Calculated properties

crystal & space group & system & functional & remark & result & expt. \\
\hline
K$_{2}$LiMgMnO$_{4}$ & Fddd & - & r2SCAN+U & - & calculated minimum direct energy gap 1.52 eV & - \\
Nb$_{4}$Ni$_{3}$Ge$_{7}$ & F222 & - & r²SCAN & - & volume 15.0 Å^3/atom & - \\
Hf$_{3}$Ge$_{2}$SiO$_{12}$ & C2/c & - & r²SCAN & - & magnetic moment per atom 0.00 μB per atom & - \\
NbO$_{2}$(NO$_{3}$) & P$\bar{1}$ & - & G0W0 from r2SCAN & - & calculated fundamental band gap from G₀W₀ 4.35 eV & - \\
Sr$_{5}$LaAlHf$_{3}$Ge$_{2}$O$_{18}$(1 1 0) slab & Cm & against: GaN & HSE06, as a correction to r2SCAN & from the mean of two unlike faces & ionisation potential at the HSE06 level 6.88 eV; depth of the HSE06 conduction band minimum below the vacuum level 0.47 eV & - \\
potassium metatitanate & Cmcm & - & r2SCAN+rVV10 & - & crystallographic density D$_{x}$ 3.10 g/cm^3; energy above the convex hull of competing phases -60 meV/atom; atomization energy per atom 5.25 eV atom⁻¹ & density 3.1 g/cm³ \\
BeAl$_{2}$SnN$_{4}$(1 1 0) slab & Pc & - & r²SCAN & may be polar & E$_{surf}$ 2.07 J m⁻² & - \\
ZnAl$_{2}$P$_{2}$S & Pmn2$_{1}$ & - & derived from a search for surface states (r2SCAN) & - & bulk bandgap retention at the surface with a semilocal functional 96 % & - \\
ZnBe3Te4 & P3m1 & (11-20) surface & r2SCAN+rVV10 & - & valence band maximum below the vacuum level 5.38 eV & - \\
NiPt$_{2}$Sn$_{6}$ & P$\bar{3}$m1 & - & r²SCAN & - & crystallographic density D$_{x}$ 9.81 g/cm^3; energy above the convex hull of competing phases 7 meV/atom; atomization energy per atom 4.28 eV atom⁻¹; density of states at the Fermi energy 0.29 per eV per atom & - \\
KZnZrF$_{7}$ & Cmcm & - & r2SCAN+U, scaled to measurement & - & Mn²⁺ emission energy (r2SCAN+U) 2.19 eV & - \\
HfMoCo$_{2}$Si$_{2}$ & P2$_{1}$/m & - & r2SCAN+rVV10 & - & crystallographic density D$_{x}$ 9.43 g/cm^3; energy above the convex hull of competing phases -5 meV/atom; atomization energy per atom 6.02 eV atom⁻¹; density of states at the Fermi energy 0.47 per eV per atom & - \\
RbVF6 & R-3 & ion: F, by: vacancy, directions: 3 & a search for hops corrected in HSE06 (with a learned potential, which alone relaxed some or all structures) & here with no correction for the supercell's size & E$_{m}$(V_F) for 3D percolation (HSE06) 0.26 eV & - \\
NaYIr3Si3 & P4/nmm & - & r²SCAN & - & volume 17.3 Å^3/atom & - \\
RbBa16V7I48 & P-1 & - & r2SCAN+U+rVV10 & the magnetic order is undecided & site magnetic moment (max.) 2.66 Bohr magnetons; J$_{s}$ 0.08 T; abs(P(E$_{F}$)) 100 %; E(lowest non-FM order) − E(FM) 1 meV per magnetic atom & - \\
Sc$_{2}$CuSi & P2$_{1}$/m & - & r2SCAN+rVV10 & - & crystallographic density D$_{x}$ 4.21 g/cm^3; energy above the convex hull of competing phases 40 meV/atom; atomization energy per atom 4.92 eV atom⁻¹; density of states at the Fermi energy 0.60 per eV per atom & - \\
NiFeTi3Mo17S39 & P1 & - & r²SCAN & the magnetic order is undecided & magnetic moment per atom 0.08 μB per atom & - \\
Ca$_{5}$CuV$_{3}$O$_{13}$ & P6$_{3}$/m & - & r²SCAN & - & formation energy -2.95 eV atom⁻¹ & - \\
Zn2Pd2W3MoS16 & Cmm2 & gap: G0W0, wavelength: 589, thickness: 500 & an independent-particle absorption spectrum (r2SCAN+rVV10, shifted to G0W0's gap) & - & calculated offset of the absorption edge above E$_{g}$ 0.53 eV; 589 nm refractive index 2.57; Δn(589 nm) 0.469 & - \\
trizinc dinitride & P6$_{3}$mc & - & r²SCAN & - & Wulff-averaged surface energy 0.61 J m⁻²; proportion of the equilibrium particle surface occupied by the dominant facet type 49 %; flatness of the equilibrium crystal habit 1.91; elongation of the equilibrium morphology 1; degree of sphericity of the equilibrium crystal habit 0.82; energy of formation for a particle 5 nanometres in size 0.098 eV atom⁻¹ & - \\
YHfSn & P4/nmm & - & r²SCAN & - & formation energy -0.63 eV atom⁻¹ & - \\
TiWB$_{2}$ & Amm2 & - & r²SCAN & - & magnetic moment per atom 0.00 μB per atom & - \\
Ta$_{3}$MoNi$_{2}$(1 1 0) slab & Fmm2 & no spin & r²SCAN & - & E$_{surf}$ 2.92 J m⁻² & - \\
BaLaAlTiO6 & F-43m & - & r²SCAN & - & crystallographic density D$_{x}$ 6.29 g/cm^3; energy above the convex hull of competing phases 55 meV/atom; atomization energy per atom 6.58 eV atom⁻¹ & - \\
Cs$_{2}$Mo$_{6}$Te$_{3}$Se$_{3}$ & P$\bar{6}$ & - & r2SCAN+rVV10 & - & calculated E$_{g}$ 0.00 eV & - \\
Co$_{3}$CuGa$_{4}$ & P4/mmm & - & r2SCAN+rVV10 & - & magnetic moment per atom 0.00 μB per atom & - \\
ZnBe$_{4}$PoTe$_{4}$ & R3m & - & HSE06 with spin-orbit coupling & - & calculated E$_{g}$ 0.84 eV & - \\
Ga$_{12}$SbAs$_{2}$P$_{9}$ & Cm & - & HSE06 & - & calculated fundamental gap including spin–orbit effects 1.27 eV & - \\
Li2Mn2Al3 & I4/mmm & - & r²SCAN & - & crystallographic density D$_{x}$ 3.22 g/cm^3; energy above the convex hull of competing phases 27 meV/atom; atomization energy per atom 3.15 eV atom⁻¹; density of states at the Fermi energy 0.37 per eV per atom & - \\
Ti$_{5}$SiSb$_{3}$ & P6$_{3}$/mcm & O$_\text{i}$ center & PBEsol & - & binding energy for single-O insertion 1.76 eV; volume occupied by a single inserted O atom 13.0 Å³; difference in total cell magnetic moment (with minus without one interstitial O atom) 0.00 Bohr magnetons & - \\
Th$_{2}$CAs & R$\bar{3}$m & element: C & r2SCAN, with a core hole & - & average C 1s binding energy (core-hole method) 281.61 eV; range of C 1s core-level binding energies across sites 0.00 eV & - \\
chalcopyrite copper gallium ditelluride & I$\bar{4}$2d & - & r²SCAN & - & formation energy -0.35 eV atom⁻¹ & formation enthalpy -168.2 kJ/mol \\